| formula | space group | case | theory | result |
|---|---|---|---|---|
| Ca2 O3 Sr1 | #164 | pressurized to 12 GPa | HSE06 hybrid DFT | calculated direct gap Eg,dir 5.170 eV |
| C1 N2 Nb1 Ta2 | #8 | - | HSE06 hybrid DFT | calculated E_gap 0.00 eV |